Simulation summary

* rhombohedral NiGaF6 (R-3): PBEsol+U net magnetic moment 0.38 μB/atom
* orthorhombic Mn3Mo (Immm), -2.4% biaxial strain in the (001) plane, other dimensions held: TM net magnetic moment 0.82 μB/atom
* Rb2PdCuF6 (Fm-3m), on the lattice of Rb2PdAgF6: PBEsol net magnetic moment 0.08 μB/atom
* trigonal SrMn2Sb2 (P-3m1), +1% biaxial strain in the (0001) plane: PBEsol (remark: not the ground state) net magnetic moment 1.36 μB/atom
* monoclinic VPt2Se4Te2 (C2/m): HSE06 net magnetic moment 0.21 μB/atom
* tetragonal AgMn2InTe4 (I-42m): r²SCAN net magnetic moment 0.00 μB/atom
* orthorhombic CoRh (Amm2), on the lattice of FeCo: AM05 net magnetic moment 0.35 μB/atom
* tetragonal TiAg2 (I4/mmm): HSE06 net magnetic moment 0.27 μB/atom
* tetragonal FeMo5Ge2 (P-4m2): HSE06 net magnetic moment 0.34 μB/atom
* triclinic manganese thiochromite (P-1): OFR2 net magnetic moment 0.00 μB/atom; vs measured: MnCr2S4 (spinel, Fd-3m): saturation moment per atom = 0.186 μB (low temperature, canted Mn sublattice)
* orthorhombic MnGa (Cmcm): PBEsol+SOC net magnetic moment 1.41 μB/atom
* CuAu-I-type PtMn: WC net magnetic moment 0.00 μB/atom